* hafnium oxide HfO2 in Pca2_1, strontium-vacancy pair (SrHf–VO), charge +1, spin 1/2, on the O site with 3 Hf at a mean 2.10 Å, about C1 symmetry, nucleus: Hf with 7 O at 2.05 to 2.26 Å, 2.08 Å from the atom with the most spin: HSE06 (remark: this charge is never the stable one; the electron may be partly the host's own; the isotropic part lacks core polarization) ¹⁷⁷Hf isotropic hyperfine parameter a_iso -22.2 MHz, axial part (A∥ − A_iso)/2 of the ¹⁷⁷Hf hyperfine tensor -0.66 MHz
* α-GaN, scandium-silicon pair (ScGa–SiGa), charge +1, atom: N with 1 Si at 1.75 Å, 2 Ga at 1.99 to 2.00 Å and 1 Sc at 2.12 Å, 1.8 Å from the defect: r²SCAN ground-state partial charge on nitrogen from Bader analysis -1.92 e, defect-induced change in the Bader charge on nitrogen -0.31 e
* Si on Ga's site near the interface of SiO2 on the polar faces of GaN, 3.3 Å into the GaN from interface 1, the Ga face, (0001), of GaN against SiO2: HSE06 (remark: one site in one model; shallow levels aren't counted) energetically favoured charge state with E_F at the top of the GaN valence band 1 e, q(E_F = E_CBM), GaN 0.00 e
* bare GaAs(110), band of the antisymmetric N-C stretch of CH3 bonded to N (one mode per cell) at the reacting site after the step SiMe3(NMe2) → SiMe3* + NMe2*, 1.4 nm² cell: GGA-PBEsol (remark: the product may have lower forms) harmonic frequency 1201 cm-1
* conversion of H2O2 and Si(OH)3(PH2) to H2O and Si(OH)3(OPH2) in an aqueous medium, undissociated molecules at 1 mol/L in pure water, no explicit solvent: ωB97M-V/SMD//B3LYP-D4 (remark: checked against only a few measurements) Gibbs free energy of reaction at 25 °C -405.9 kJ/mol, change in electronic energy on reaction -422.5 kJ/mol
* NH2/NH-terminated β-Si3N4(0001) (6.0 and 6.0 nm⁻², respectively), reaction B-N-H* + SiH2Cl2 → B-N-SiH2Cl* + HCl (next cycle's ligand exchange; following N-H* + BCl3 → N-BCl2* + HCl and then N-BCl2* + NH3 → N-BCl(NH2)* + HCl and then N-BCl(NH2)* + NH3 → N-B(NH2)2* + HCl; the grafted B is bonded to one NH of the surface), 1.50 nm² cell: transition-state theory on rev-vdW-DF2//r²SCAN+rVV10 (remark: r2SCAN+rVV10 missed its lab check on barriers; the products lie above the transition state) log10 of the rate constant (s⁻¹) for reaction from the adsorbed state at 300 °C 8.6, log10 of the rate constant (s⁻¹) for reaction from the adsorbed state at 400 °C 9.2
* ZnF2 bulk phase in P42/mnm, etch reaction ZnF2(s) + en(g) → ZnF2(en)(g) (en = ethylenediamine): RPBE//r²SCAN+rVV10 (remark: only r2SCAN+rVV10 has a lab check's verdict) net reaction energy per atom removed 0.21 eV
* MgCp2 adsorbed on amorphous SiO2 with 4.1 OH per nm², coverage 0.69 per nm², intact: rev-vdW-DF2//r²SCAN+rVV10 (remark: the same calculation in r2SCAN+rVV10 missed its lab check; partly dissociated, with a bond stretched by over 18%; one small patch, and a learned potential made the glass; the surface is metastable, as it has a lower form) adsorption energy (negative if bound) -1.05 eV
* clean NiAl(110) surface, ordered monolayer of the phosphonic acid C11H25O3P (R-PO(OH)2 → RPO3H* + ½ H2, R = undecyl), 3.46 molecules per nm², 2 per cell: BEEF-vdW on rev-vdW-DF2 geometries (remark: not checked against measurements) per-molecule reaction energy ΔE_r (from the uncoated surface and gaseous reactant, ΔE_r < 0 favorable) -2.77 eV, work function of the unfunctionalized surface 4.91 eV
* antipolar Pbca phase of Hf0.5Zr0.5O2 with Ba substituted on 6.25% of the cation sites and 3.12% of the O sites vacant for charge compensation, clamped to the polar phase's (111) plane at 0% biaxial strain, in its own lowest orientation, one quasi-random Hf15Zr15Ba2O62 cell: r²SCAN (remark: not checked against measurements) energy referenced to the polar Pca21 film -22.3 meV per formula unit
* O₂Si≡Si• centre near the SiO2/Si(110) interface, 1.4 Å into the amorphous SiO2 from interface 1, total charge 0, reaction: Si-F + H2O → Si-OH + HF: r²SCAN (remark: one path at one site in one model; a route with other bond changes is lower; not checked against measurements) forward activation energy 1.81 eV
* bilayer of a-HfO2 on top of a-InGaZn4O7, O atom (bonded to 1 H at 0.98 Å, 1 Ga at 1.87 Å, 1 Zn at 2.22 Å and 1 In at 2.30 Å; bonded to the added H; 2.3 Å into the amorphous InGaZn4O7 from the interface) at a Zn vacancy with added H (charge +2; spin moment 1 μB; 2.5 Å into the amorphous InGaZn4O7 from the interface) in a stack: PBEsol ΔSCF on HSE06 geometries (remark: atoms' shifts narrowly missed their lab check; one small model of the interface; the mean of any spin-split line; includes a wider rearrangement of the stack; atoms move off their sites; the passivant doesn't stay bonded at the defect) ΔE_B(O 1s) relative to the same atom in the defect-free system 1.47 eV
* slab model of the orthorhombic Pca21 Hf0.5Zr0.5O2 (100) surface (free-standing, 6 cation layers), polar axis c, Hf and Zr in alternate planes, 1×2 cell, bare, doped with 1 Zn for Hf and 1 O vacancy per 51 Å² cell, dopants in the second cation layer at the face with the lower vacuum level before doping: PBEsol on r²SCAN+rVV10 geometries (remark: not checked against measurements) dissolution energy of wurtzite ZnO in the host, releasing monoclinic HfO2 0.816 eV per Zn, vacuum-level offset relative to its undoped value (high-E_vac face minus low-E_vac face, labelled prior to doping) -0.35 eV
* otherwise Cl-covered Ge(001) with a (2×1) reconstruction, reaction SnCl2(g) → SnCl2* (addition to dangling bonds; the Sn atom bridges the two sites) at the two atoms of one dimer (bare Ge and bare Ge), 2.56 nm² cell: rev-vdW-DF2//r²SCAN+rVV10 (remark: not checked against measurements) energy of reaction, from isolated reactants to product -0.51 eV
* surface step RhCl(PF3)2* + Al* → Rh(PF3)2* + AlCl* on the (100) face of rhodium: harmonic transition-state theory on optB88-vdW//rev-vdW-DF2 (remark: the same calculation in rev-vdW-DF2 missed its lab check on barriers; a ligand is bound by another atom than usual; the barrier may be far too high, as the path may not begin at the reactant's lowest pose) log10 of the reverse rate constant in s⁻¹ at 300 °C, per site at unit coverages 4.9
* one Fe adatom at the triangular-microfaceted B step of the Pd(111) surface: transition-state theory on r²SCAN+rVV10 with PBEsol's prefactor (remark: this method missed its lab check on barriers; the adatom is metastable, as it's lower once it enters or rearranges the surface; the slab's magnetism may be an artefact) jump rate per path parallel to the step at its foot, 25 °C 150000 s⁻¹, jump rate per path parallel to the step at its foot, 100 °C 4.1e+06 s⁻¹, jump rate per path parallel to the step at its foot, 250 °C 1.9e+08 s⁻¹, jump rate per path parallel to the step at its foot, 400 °C 1.5e+09 s⁻¹